Relaxed structures from a DFT study of a Si dangling bond (backed by one Ge, one O and one Si) near the interface of HfO2/SiO2 on Si0.5Ge0.5(001) strained to Si

They can include metastable forms and reference structures, such as a clean host or a free molecule. Learned potentials proposed many of the starting structures, and made any amorphous part.

A reaction's end (Ge40H4Hf33O130Si82, charge +1, net moment 1 μB), relaxed in r2SCAN:
289
Lattice="10.8885 0 0 0 10.8885 0 1.0953 -0.3708 38.3968" pbc="T T T"
O 2.901 2.575 0.055
O 8.347 8.083 0.072
Si 9.481 9.245 0.138
Si 1.441 1.908 0.171
Si 4.033 3.784 0.176
Si 1.985 7.018 0.232
Si 7.248 6.925 0.345
Si 4.126 9.356 0.26
Si 7.505 1.782 0.405
Si 9.127 3.601 0.434
H 1.895 0.441 0.636
Si 0.224 8.072 1.44
Si 5.684 2.726 1.546
Si 8.483 0.01 1.557
Si 3.025 5.433 1.566
Ge 5.66 8.147 1.589
Si 8.33 5.38 1.692
Ge 10.935 2.813 1.758
Si 3.068 10.752 1.77
Si 4.332 1.41 2.99
Ge 1.581 4.183 3.023
Ge 4.323 6.76 3.048
Si 9.782 6.762 2.952
Ge 1.531 9.411 2.974
Ge 7.047 9.58 2.967
Ge 9.755 1.246 3.124
Ge 6.961 4.054 3.083
Si 8.409 8.14 4.318
Si 5.625 -0.018 4.394
Si 2.927 2.726 4.359
Si 8.382 2.69 4.438
Si 0.181 5.467 4.44
Si 2.957 8.142 4.415
Ge 5.66 5.433 4.525
Ge 0.269 10.804 4.499
Ge 7.009 1.329 5.803
Ge 1.632 1.376 5.841
Ge 4.214 4.059 5.846
Si 9.739 4.061 5.813
Ge 1.582 6.796 5.814
Ge 7.084 6.845 5.843
Si 4.294 9.511 5.807
Ge 9.689 9.46 5.831
Si 2.972 -0.017 7.222
Si 8.376 -0.011 7.212
Ge 5.639 2.703 7.225
Si 11.075 2.705 7.217
Si 8.411 5.418 7.217
Si 2.921 5.463 7.243
Si 5.641 8.164 7.222
Ge 11.091 8.13 7.256
Si 9.718 1.337 8.599
Ge 1.571 4.076 8.609
Ge 7.019 4.089 8.631
Si 4.295 6.79 8.615
Ge 1.587 9.534 8.635
Ge 7.041 9.511 8.617
Ge 4.286 1.346 8.664
Ge 9.712 6.769 8.677
Si 11.025 -0.039 9.995
Si 8.363 2.675 9.998
Si 2.966 2.777 10.024
Si 5.618 5.429 10.023
Si 2.967 8.151 10.003
Ge 5.698 -0.003 10.066
Ge 11.098 5.409 10.088
Si 8.378 8.169 10.062
Ge 1.566 1.347 11.268
Ge 9.64 4.042 11.437
Ge 1.61 6.833 11.447
Ge 6.99 6.785 11.419
Ge 4.318 9.494 11.437
Ge 7.055 1.37 11.523
Si 4.319 4.093 11.472
Si 9.705 9.519 11.469
Si 2.945 0.065 12.673
Ge 11.063 2.617 12.731
Si 8.32 5.444 12.844
Si 2.993 5.491 12.84
Si 11.077 8.167 12.825
Si 8.355 -0.072 12.935
Si 5.643 2.726 12.902
Ge 5.686 8.152 12.932
Ge 1.567 4.057 14.031
Ge 1.634 9.589 14.06
Si 4.263 1.294 14.18
Si 9.712 6.801 14.183
Ge 9.759 1.266 14.278
Ge 6.981 4.103 14.338
Ge 4.22 6.862 14.393
Ge 7.046 9.505 14.495
Si 2.655 2.495 15.388
Si 10.919 5.205 15.37
Si 0.56 0.172 15.535
Si 8.719 2.96 15.515
Si 5.071 10.421 15.542
Si 3.28 8.772 15.554
Si 5.852 5.757 15.669
Si 8.274 7.816 15.781
O 1.582 1.383 15.928
O 9.836 4.088 15.961
O 7.069 6.761 16.084
H 0.789 5.854 16.46
O 3.106 3.297 16.725
O 8.182 2.193 16.847
H 5.318 0.013 16.931
O 11.223 10.252 16.941
O 2.511 8.664 17.024
O 5.119 5.419 17.076
O 8.966 8.059 17.253
Si 1.309 9.351 17.899
O 6.507 3.572 18.223
Si 7.879 2.722 18.35
Si 2.62 3.357 18.274
O 10.057 5.888 18.313
O 1.097 3.959 18.377
Si 5.329 4.648 18.474
Si 9.819 7.478 18.521
O 11.258 8.216 18.56
O 9.26 3.452 18.826
O 2.703 1.868 18.871
O 3.845 4.186 18.969
Si 10.538 4.475 18.972
O 1.989 10.237 19.064
O 7.45 1.509 19.298
O 5.951 5.584 19.635
Si 2.097 0.758 19.863
O 9.025 7.732 19.94
O 0.599 1.293 20.216
O 6.691 10.075 20.304
O 10.769 4.732 20.539
Si 7.556 0.549 20.58
O 9.156 0.271 20.741
Si 6.411 5.196 21.142
O 2.968 0.599 21.206
Si 10.412 1.046 21.373
O 7.859 4.541 21.393
Si 9.225 7.999 21.535
Hf 6.023 8.811 21.641
O 5.313 4.158 21.771
O 6.409 6.671 21.838
O 10.4 8.961 21.881
O 7.111 1.212 21.976
O 3.285 5.767 21.984
Hf 9.746 4.477 22.146
O 10.05 2.429 22.218
O 4.169 8.244 22.2
O 9.351 6.591 22.393
O 7.889 8.582 22.367
O 2.873 3.155 22.496
Si 3.915 4.374 22.52
O 1.572 7.702 22.469
O 11.058 0.289 22.655
Si 3.038 7.194 22.688
O 5.416 10.291 22.9
Hf 3.173 1.048 23.12
Hf 0.714 9.243 23.433
O 11.316 4.829 23.462
O 2.603 9.966 23.609
Hf 7.611 6.653 23.651
Hf 6.602 0.862 23.862
O 4.93 1.976 23.906
O 1.607 1.825 24.055
O 6.494 5.026 24.139
O 3.863 4.612 24.176
Hf 10.454 1.552 24.273
O 8.428 2 24.327
O 8.884 4.881 24.267
O 3.37 7.22 24.365
O 5.904 7.635 24.353
Hf 4.459 9.206 24.443
Hf 1.866 3.841 24.491
Hf 10.454 6.047 25.049
O 11.485 7.843 24.975
O 10.652 10.614 25.05
O 8.757 7.473 25.102
O 6.236 10.163 25.218
Hf 7.527 3.624 25.327
Hf 5.062 5.943 25.299
O 3.733 0.358 25.372
O 11.017 3.09 25.573
O 1.401 5.495 25.786
O 6.603 1.687 25.872
Hf 4.565 2.222 26.038
O 2.736 3.026 26.219
O 5.612 4.032 26.25
Hf 2.175 7.334 26.324
O 3.734 8.789 26.346
O 6.719 6.294 26.637
O 3.782 6.042 26.827
O 8.62 9.788 26.84
O 9.809 6.012 26.922
Hf 6.837 -0.228 27.079
Hf 8.318 7.606 27.094
Hf 10.54 10.437 27.099
O 1.47 0.792 27.164
O 8.017 3.776 27.223
O 1.298 9.136 27.183
Hf 3.037 10.494 27.211
O 9.941 1.47 27.351
Hf 0.956 2.733 27.466
O 4.706 0.911 27.671
O 6.517 8.828 27.875
Hf 6.527 4.936 28.2
O 9.993 7.963 28.334
O 1.956 6.916 28.388
O 7.284 1.151 28.514
O 10.41 3.931 28.515
O 2.258 3.807 28.638
Hf 8.894 2.517 28.688
O 4.92 3.684 28.765
Hf 3.394 5.488 28.802
O 8.041 6.19 28.858
Hf 9.973 5.875 29.058
O 5.24 6.402 29.165
O 2.786 9.734 29.176
O 10.635 10.351 29.189
Hf 0.851 8.53 29.289
Hf 5.615 1.904 29.511
O 0.943 1.882 29.661
O 7.309 3.486 29.718
Hf 5.788 8.337 29.699
O 5.426 10.491 29.968
O 3.752 1.524 30.22
O 11.081 6.961 30.437
Hf 2.374 2.982 30.511
O 9.294 1.906 30.592
O 2.929 5.128 30.7
O 7.402 8.21 30.685
Hf 3.625 10.374 30.82
Hf 10.912 0.51 30.889
O 9.541 4.701 31.027
O 4.419 8.481 31.204
O 0.938 9.383 31.203
O 5.861 2.537 31.558
Hf 7.938 3.264 31.702
O 1.966 0.879 31.908
O 1.057 3.712 31.953
Si 10.58 4.536 32.239
Si 7.723 8.424 32.251
O 3.5 3.396 32.404
O 7.097 4.95 32.408
Hf 11.173 7.893 32.447
O 9.182 7.869 32.538
O 9.897 0.109 32.588
O 2.4 7.235 32.578
O 7.469 9.974 32.614
Si 4.842 2.627 32.829
Hf 2.513 5.206 32.756
O 7.816 1.725 32.945
O 11.239 5.832 32.933
O 3.232 9.86 33.015
O 6.511 7.615 33.074
Si 8.421 0.264 33.219
O 4.279 1.146 33.224
Si 2.769 0.497 33.288
O 9.735 3.62 33.33
O 4.736 5.964 33.255
Hf 4.07 7.971 33.257
Si 6.384 5.964 33.406
O 5.451 3.345 34.171
O 11.218 8.723 34.262
O 1.929 0.816 34.601
O 2.457 5.209 34.73
O 8.282 0.075 34.848
O 7.175 5.876 34.839
Si 9.96 3.472 34.98
O 3.434 7.636 35.136
O 11.502 2.955 35.291
O 8.796 2.53 35.558
O 9.637 4.939 35.551
O 9.27 7.489 35.594
Si 1.938 2.041 35.657
O 3.488 2.571 35.652
Si 5.123 2.8 35.681
Si 2.465 6.465 35.74
Si 10.781 8.138 35.687
Si 7.822 1.253 35.845
O 6.207 1.573 35.822
Si 8.491 6.08 35.774
O 11.844 6.977 36.066
O 5.429 3.753 36.98
O 10.851 9.21 36.951
O 1.759 1.417 37.154
O 2.908 5.887 37.208
O 7.906 5.953 37.293
O 8.161 0.791 37.353
H 10.748 3.637 37.512
O 4.037 7.932 38.256

A reaction's end (Ge40H4Hf33O130Si82, charge +1, net moment 1 μB), relaxed in r2SCAN:
289
Lattice="10.8885 0 0 0 10.8885 0 1.0953 -0.3708 38.3968" pbc="T T T"
O 2.909 2.584 0.069
O 8.31 8.124 0.064
Si 4.067 9.343 0.125
Si 9.478 9.25 0.123
Si 1.524 1.737 0.217
Si 4.021 3.791 0.17
Si 1.964 6.955 0.211
Si 7.217 6.959 0.337
Si 7.542 1.8 0.397
Si 9.156 3.627 0.421
Si 2.559 10.737 1.244
Si 0.208 8.052 1.413
Si 5.733 2.792 1.519
Ge 5.615 8.217 1.543
Si 8.51 0.033 1.556
Si 3.024 5.427 1.576
Ge 0.086 2.8 1.697
Si 8.328 5.409 1.67
H 3.518 0.793 2.113
Si 9.771 6.773 2.946
Ge 1.495 9.442 2.921
Ge 7.044 9.604 2.933
Ge 1.564 4.182 3.006
Ge 4.315 6.808 3.014
Ge 9.76 1.31 3.11
Si 4.518 1.599 3.134
Ge 6.976 4.109 3.097
Si 8.402 8.167 4.3
Si 5.666 -0.003 4.413
Si 8.389 2.731 4.437
Si 2.922 2.784 4.385
Si 0.185 5.487 4.427
Si 2.949 8.2 4.361
Ge 5.65 5.493 4.508
Ge 0.258 10.84 4.466
Ge 1.633 1.386 5.832
Ge 7.032 1.372 5.816
Si 9.744 4.095 5.813
Ge 1.587 6.844 5.779
Ge 7.086 6.88 5.837
Si 4.283 9.542 5.794
Ge 9.687 9.495 5.81
Ge 4.226 4.119 5.856
Si 2.973 0.008 7.221
Si 8.388 0.018 7.214
Ge 5.64 2.738 7.224
Si 11.08 2.729 7.206
Si 8.411 5.449 7.212
Si 2.915 5.517 7.234
Si 5.637 8.197 7.209
Ge 11.089 8.161 7.233
Si 9.727 1.366 8.598
Ge 1.573 4.111 8.594
Ge 7.022 4.12 8.63
Si 4.296 6.826 8.612
Ge 7.038 9.542 8.608
Ge 1.583 9.556 8.627
Ge 4.285 1.377 8.658
Ge 9.714 6.803 8.665
Si 11.028 -0.013 9.993
Si 8.366 2.702 9.994
Si 2.964 2.811 10.014
Si 5.617 5.459 10.018
Si 2.966 8.18 10.001
Ge 5.697 0.026 10.06
Ge 11.097 5.437 10.077
Si 8.376 8.198 10.052
Ge 1.568 1.376 11.261
Ge 9.643 4.07 11.432
Ge 6.993 6.813 11.413
Ge 1.609 6.855 11.441
Ge 4.318 9.522 11.433
Ge 7.056 1.395 11.518
Si 4.318 4.12 11.467
Si 9.703 9.544 11.463
Si 2.945 0.093 12.667
Ge 11.063 2.642 12.727
Si 2.991 5.514 12.836
Si 8.32 5.469 12.839
Si 11.074 8.189 12.819
Si 8.354 -0.049 12.931
Si 5.642 2.75 12.896
Ge 5.686 8.176 12.928
Ge 1.568 4.079 14.032
Ge 1.634 9.611 14.05
Si 4.264 1.318 14.176
Si 9.712 6.823 14.181
Ge 9.759 1.288 14.272
Ge 6.982 4.125 14.331
Ge 4.221 6.882 14.389
Ge 7.046 9.527 14.494
Si 2.653 2.513 15.387
Si 10.916 5.224 15.37
Si 0.558 0.188 15.529
Si 8.716 2.978 15.511
Si 3.278 8.791 15.546
Si 5.069 10.441 15.537
Si 5.851 5.772 15.668
Si 8.273 7.834 15.781
O 1.581 1.398 15.922
O 9.833 4.107 15.957
O 7.065 6.782 16.079
H 0.784 5.873 16.461
O 3.103 3.308 16.727
O 8.176 2.208 16.839
H 5.313 0.034 16.926
O 11.219 10.265 16.932
O 2.505 8.676 17.012
O 5.127 5.424 17.075
O 8.962 8.069 17.254
Si 1.305 9.362 17.891
O 6.494 3.563 18.23
Si 7.873 2.723 18.348
Si 2.615 3.367 18.276
O 10.057 5.897 18.314
O 1.09 3.966 18.374
Si 5.326 4.652 18.474
Si 9.817 7.487 18.522
O 11.254 8.229 18.555
O 9.252 3.461 18.821
O 2.7 1.88 18.877
O 3.838 4.201 18.968
Si 10.532 4.481 18.972
O 1.991 10.247 19.052
O 7.459 1.502 19.292
O 5.953 5.583 19.636
Si 2.095 0.763 19.862
O 9.023 7.736 19.941
O 0.595 1.29 20.217
O 6.689 10.071 20.303
O 10.763 4.73 20.539
Si 7.555 0.544 20.579
O 9.154 0.263 20.746
Si 6.41 5.19 21.143
O 2.967 0.595 21.204
Si 10.411 1.038 21.375
O 7.857 4.532 21.393
Si 9.221 7.993 21.539
Hf 6.022 8.805 21.64
O 5.31 4.151 21.769
O 6.408 6.664 21.841
O 10.398 8.953 21.886
O 7.106 1.207 21.973
O 3.282 5.758 21.984
Hf 9.744 4.469 22.149
O 10.049 2.421 22.22
O 4.17 8.234 22.202
O 9.346 6.583 22.393
O 7.886 8.576 22.37
O 2.872 3.146 22.496
Si 3.913 4.366 22.519
O 1.572 7.694 22.469
O 11.058 0.28 22.656
Si 3.037 7.185 22.689
O 5.414 10.282 22.9
Hf 3.171 1.038 23.121
Hf 0.713 9.233 23.437
O 11.315 4.819 23.465
O 2.603 9.957 23.608
Hf 7.608 6.643 23.655
Hf 6.601 0.852 23.862
O 4.927 1.964 23.91
O 1.606 1.815 24.056
O 6.493 5.014 24.141
O 3.861 4.604 24.176
Hf 10.452 1.541 24.275
O 8.427 1.988 24.328
O 8.882 4.869 24.267
O 3.368 7.209 24.366
O 5.903 7.622 24.36
Hf 4.458 9.195 24.445
Hf 1.866 3.83 24.492
O 11.484 7.829 24.976
Hf 10.452 6.034 25.053
O 8.755 7.458 25.108
O 10.651 10.602 25.051
O 6.237 10.15 25.216
Hf 7.526 3.611 25.332
Hf 5.061 5.93 25.301
O 3.733 0.342 25.376
O 11.015 3.078 25.575
O 1.4 5.481 25.788
O 6.602 1.673 25.873
Hf 4.564 2.205 26.044
O 2.735 3.011 26.219
O 5.61 4.017 26.251
Hf 2.175 7.32 26.325
O 3.734 8.775 26.348
O 6.718 6.275 26.643
O 3.78 6.027 26.827
O 8.62 9.77 26.843
O 9.805 5.993 26.927
Hf 6.836 -0.246 27.08
Hf 8.315 7.588 27.101
Hf 10.539 10.421 27.101
O 1.47 0.776 27.167
O 8.014 3.757 27.228
O 1.296 9.12 27.186
Hf 3.037 10.477 27.218
O 9.94 1.453 27.352
Hf 0.952 2.716 27.467
O 4.707 0.89 27.675
O 6.514 8.813 27.88
Hf 6.524 4.915 28.206
O 9.99 7.942 28.338
O 1.955 6.899 28.388
O 7.282 1.129 28.517
O 10.407 3.911 28.521
O 2.255 3.787 28.636
Hf 8.892 2.495 28.694
O 4.918 3.661 28.767
Hf 3.392 5.47 28.801
O 8.038 6.17 28.866
Hf 9.97 5.854 29.062
O 5.236 6.384 29.167
O 2.787 9.713 29.181
O 10.634 10.332 29.191
Hf 0.849 8.511 29.289
Hf 5.612 1.879 29.518
O 0.939 1.862 29.666
O 7.307 3.464 29.724
Hf 5.782 8.321 29.706
O 5.421 10.472 29.977
O 3.747 1.5 30.222
O 11.079 6.939 30.436
Hf 2.373 2.962 30.509
O 9.29 1.881 30.595
O 2.923 5.11 30.695
O 7.395 8.197 30.692
Hf 3.618 10.352 30.831
Hf 10.911 0.488 30.895
O 9.54 4.67 31.043
O 4.417 8.461 31.215
O 0.938 9.36 31.203
O 5.862 2.505 31.564
Hf 7.937 3.239 31.707
O 1.962 0.852 31.918
O 1.061 3.689 31.955
Si 10.583 4.506 32.253
Si 7.719 8.403 32.258
O 3.506 3.376 32.394
O 7.091 4.922 32.411
Hf 11.17 7.867 32.444
O 9.179 7.844 32.537
O 9.895 0.085 32.594
O 2.399 7.212 32.581
O 7.468 9.951 32.633
Si 4.839 2.601 32.833
Hf 2.515 5.182 32.751
O 11.239 5.811 32.932
O 7.819 1.705 32.955
O 3.228 9.835 33.029
O 6.509 7.59 33.079
Si 8.422 0.242 33.231
O 4.271 1.122 33.227
Si 2.761 0.473 33.302
O 4.733 5.939 33.259
Hf 4.062 7.946 33.271
O 9.757 3.588 33.353
Si 6.381 5.938 33.409
O 5.44 3.319 34.177
O 11.218 8.706 34.254
O 1.926 0.786 34.617
O 2.433 5.167 34.722
O 7.179 5.847 34.838
O 8.285 0.062 34.863
Si 9.973 3.444 35.006
O 3.424 7.583 35.147
O 11.499 2.9 35.353
O 8.787 2.521 35.571
O 9.645 4.92 35.563
O 9.267 7.472 35.584
Si 1.943 1.981 35.712
O 3.485 2.538 35.672
Si 5.114 2.779 35.69
Si 2.441 6.415 35.739
Si 10.776 8.123 35.677
O 6.202 1.555 35.833
Si 8.495 6.06 35.773
Si 7.818 1.242 35.854
O 11.831 6.957 36.062
O 10.85 9.203 36.935
O 5.431 3.749 36.977
O 1.81 1.312 37.19
O 2.846 5.802 37.206
O 7.903 5.954 37.292
O 8.155 0.792 37.368
H 10.749 3.69 37.5
O 4.068 7.804 38.177

A reaction's end (Ge40H4Hf33O130Si82, charge +1, net moment 1 μB), relaxed in r2SCAN:
289
Lattice="10.8885 0 0 0 10.8885 0 1.0953 -0.3708 38.3968" pbc="T T T"
O 2.816 2.779 0.023
O 8.109 8.233 0.124
Si 9.392 9.273 0.143
Si 4.02 3.873 0.15
Si 1.947 7.063 0.23
Si 3.958 9.526 0.233
Si 1.56 1.777 0.269
Si 7.359 6.822 0.254
Si 7.473 1.836 0.412
Si 9.114 3.637 0.431
H 5.928 7.242 0.748
Si 0.154 8.102 1.421
Si 2.759 0.149 1.533
Si 5.624 2.758 1.532
Si 8.486 0.093 1.565
Si 3.007 5.508 1.572
Ge 0.056 2.83 1.686
Si 8.34 5.392 1.75
Ge 5.379 8.482 1.823
Si 4.241 1.399 2.923
Ge 1.478 9.523 2.89
Ge 1.546 4.215 2.995
Si 9.767 6.81 2.977
Ge 7.091 9.673 3.009
Ge 9.737 1.357 3.127
Ge 6.878 4.096 3.078
Ge 4.221 6.815 3.126
Si 2.902 2.759 4.323
Si 8.388 8.172 4.346
Si 5.559 0.05 4.378
Si 8.328 2.759 4.436
Si 0.164 5.497 4.439
Si 2.846 8.252 4.407
Ge 0.225 -0.025 4.474
Ge 5.617 5.489 4.543
Ge 1.598 1.426 5.823
Ge 6.961 1.383 5.793
Ge 4.162 4.096 5.836
Si 9.699 4.112 5.812
Ge 1.528 6.858 5.814
Ge 9.662 9.524 5.832
Si 4.243 9.568 5.798
Ge 7.045 6.892 5.86
Si 2.932 0.04 7.218
Si 8.331 0.043 7.203
Si 11.038 2.747 7.205
Ge 5.594 2.752 7.222
Si 2.88 5.516 7.228
Si 8.379 5.465 7.224
Si 5.589 8.216 7.215
Ge 11.045 8.182 7.263
Si 9.681 1.382 8.591
Ge 1.531 4.126 8.596
Ge 6.983 4.131 8.629
Si 4.256 6.832 8.609
Ge 1.554 9.581 8.632
Ge 6.997 9.56 8.608
Ge 4.246 1.395 8.664
Ge 9.67 6.819 8.685
Si 10.987 0.005 9.989
Si 8.329 2.716 9.994
Si 2.925 2.829 10.017
Si 5.581 5.473 10.018
Si 2.931 8.193 9.999
Ge 5.659 0.042 10.064
Ge 11.063 5.453 10.085
Si 8.332 8.218 10.06
Ge 1.53 1.391 11.26
Ge 9.608 4.082 11.434
Ge 6.954 6.827 11.417
Ge 1.576 6.873 11.445
Ge 4.285 9.531 11.435
Ge 7.022 1.41 11.52
Si 4.283 4.135 11.468
Si 9.668 9.561 11.464
Si 2.909 0.104 12.663
Ge 11.032 2.657 12.73
Si 2.96 5.53 12.839
Si 8.287 5.484 12.839
Si 11.041 8.207 12.82
Si 8.322 -0.032 12.934
Si 5.608 2.765 12.896
Ge 5.653 8.189 12.935
Ge 1.539 4.092 14.033
Ge 1.603 9.626 14.053
Si 4.231 1.328 14.17
Si 9.681 6.837 14.179
Ge 9.732 1.301 14.275
Ge 6.952 4.137 14.331
Ge 4.192 6.891 14.396
Ge 7.018 9.541 14.498
Si 2.628 2.526 15.386
Si 10.888 5.24 15.367
Si 0.532 0.204 15.535
Si 8.69 2.993 15.51
Si 3.252 8.803 15.543
Si 5.039 10.456 15.535
Si 5.827 5.783 15.671
Si 8.248 7.846 15.784
O 1.552 1.416 15.927
O 9.804 4.124 15.957
O 7.038 6.796 16.081
H 0.755 5.892 16.457
O 3.094 3.317 16.724
O 8.156 2.22 16.839
H 5.277 0.054 16.924
O 11.198 10.281 16.94
O 2.481 8.685 17.01
O 5.115 5.428 17.083
O 8.942 8.071 17.258
Si 1.286 9.373 17.892
O 6.483 3.566 18.246
Si 2.607 3.372 18.273
O 10.046 5.902 18.319
Si 7.865 2.728 18.351
O 1.082 3.97 18.368
Si 5.316 4.657 18.481
Si 9.802 7.491 18.523
O 11.236 8.239 18.556
O 9.246 3.464 18.82
O 2.696 1.884 18.871
O 3.828 4.206 18.972
Si 10.525 4.484 18.969
O 1.979 10.252 19.054
O 7.461 1.501 19.292
O 5.946 5.591 19.641
Si 2.096 0.768 19.859
O 9.014 7.738 19.946
O 0.6 1.3 20.222
O 6.698 10.069 20.303
O 10.765 4.728 20.537
Si 7.562 0.544 20.578
O 9.162 0.264 20.744
Si 6.418 5.19 21.142
O 2.973 0.597 21.198
Si 10.416 1.039 21.377
O 7.866 4.532 21.387
Si 9.227 7.993 21.542
Hf 6.033 8.801 21.639
O 5.323 4.148 21.769
O 6.421 6.662 21.845
O 10.408 8.948 21.886
O 7.115 1.206 21.973
O 3.294 5.755 21.985
Hf 9.752 4.467 22.148
O 10.056 2.42 22.226
O 4.183 8.23 22.209
O 9.353 6.581 22.394
O 7.894 8.578 22.378
O 2.885 3.143 22.496
Si 3.926 4.363 22.52
O 1.585 7.691 22.469
O 11.063 0.277 22.656
Si 3.049 7.181 22.691
O 5.422 10.28 22.899
Hf 3.186 1.033 23.114
Hf 0.725 9.23 23.436
O 11.328 4.815 23.462
O 2.614 9.955 23.606
Hf 7.619 6.639 23.659
Hf 6.614 0.847 23.86
O 4.939 1.959 23.91
O 1.621 1.808 24.052
O 6.506 5.008 24.14
O 3.875 4.599 24.176
Hf 10.466 1.535 24.278
O 8.441 1.981 24.33
O 8.896 4.864 24.268
O 3.38 7.204 24.368
O 5.915 7.616 24.366
Hf 4.471 9.19 24.445
Hf 1.88 3.824 24.489
O 11.499 7.825 24.976
Hf 10.469 6.029 25.05
O 8.772 7.454 25.108
O 10.67 10.596 25.052
O 6.255 10.142 25.212
Hf 7.54 3.605 25.329
Hf 5.075 5.922 25.304
O 3.751 0.332 25.377
O 11.034 3.073 25.575
O 1.417 5.476 25.785
O 6.616 1.666 25.871
Hf 4.579 2.197 26.042
O 2.751 3.006 26.216
O 5.625 4.009 26.254
Hf 2.19 7.313 26.325
O 3.751 8.768 26.349
O 6.74 6.264 26.641
O 3.796 6.022 26.83
O 8.64 9.763 26.841
O 9.826 5.987 26.926
Hf 6.856 -0.255 27.074
Hf 8.336 7.58 27.099
Hf 10.56 10.413 27.102
O 1.492 0.77 27.168
O 8.034 3.749 27.224
O 1.315 9.113 27.187
Hf 3.057 10.469 27.219
O 9.963 1.446 27.346
Hf 0.976 2.711 27.465
O 4.726 0.883 27.674
O 6.538 8.801 27.873
Hf 6.545 4.906 28.205
O 10.009 7.936 28.34
O 1.972 6.893 28.39
O 7.306 1.12 28.51
O 10.429 3.902 28.517
O 2.278 3.787 28.636
Hf 8.914 2.486 28.685
O 4.938 3.653 28.772
Hf 3.412 5.47 28.807
O 8.059 6.16 28.866
Hf 9.992 5.846 29.06
O 5.263 6.375 29.165
O 2.802 9.708 29.184
O 10.658 10.327 29.193
Hf 0.868 8.505 29.292
Hf 5.638 1.87 29.512
O 0.97 1.855 29.671
O 7.331 3.451 29.718
Hf 5.818 8.31 29.701
O 5.451 10.456 29.97
O 3.775 1.485 30.222
O 11.099 6.931 30.439
Hf 2.409 2.955 30.504
O 9.314 1.867 30.588
O 2.955 5.108 30.703
O 7.434 8.193 30.689
Hf 3.65 10.341 30.827
Hf 10.94 0.481 30.899
O 9.571 4.654 31.036
O 4.444 8.442 31.199
O 0.954 9.348 31.208
O 5.889 2.492 31.557
Hf 7.968 3.216 31.697
O 1.989 0.839 31.929
O 1.103 3.678 31.948
Si 10.618 4.482 32.24
Si 7.753 8.388 32.258
O 3.537 3.364 32.393
O 7.123 4.907 32.387
Hf 11.201 7.849 32.445
O 9.209 7.824 32.546
O 9.917 0.083 32.596
O 2.426 7.197 32.582
O 7.497 9.931 32.645
Si 4.871 2.589 32.83
Hf 2.546 5.166 32.764
O 11.265 5.787 32.93
O 7.831 1.688 32.953
O 3.272 9.821 33.01
O 6.537 7.569 33.069
Si 8.444 0.232 33.236
O 4.306 1.111 33.227
Si 2.799 0.454 33.305
O 9.812 3.52 33.319
O 4.764 5.921 33.257
Hf 4.101 7.933 33.252
Si 6.412 5.916 33.389
O 5.471 3.318 34.168
O 11.243 8.708 34.254
O 1.983 0.732 34.64
O 2.469 5.191 34.74
O 7.235 5.815 34.808
O 8.308 0.062 34.868
Si 10.039 3.391 34.973
O 3.468 7.61 35.132
O 11.549 2.84 35.361
O 9.753 4.902 35.458
O 8.825 2.522 35.563
O 9.306 7.444 35.565
Si 1.996 1.925 35.74
O 3.52 2.522 35.664
Si 5.144 2.795 35.688
Si 8.584 6.005 35.689
Si 2.49 6.451 35.743
Si 10.801 8.127 35.675
O 6.233 1.574 35.839
Si 7.845 1.249 35.854
O 11.877 6.988 36.079
O 5.463 3.796 36.95
O 10.788 9.181 36.953
O 1.876 1.252 37.218
O 8.069 5.814 37.231
O 2.923 5.892 37.221
O 8.177 0.799 37.367
H 10.671 3.739 37.507
O 3.988 7.981 38.24
